When pyrochlore yttrium hafnate in Fd-3m is calculated with G₀W₀@r2SCAN (with r2SCAN's spin-orbit coupling added), the calculated excess of the least direct gap over the band gap by G0W0 with spin-orbit coupling is 0.00 eV.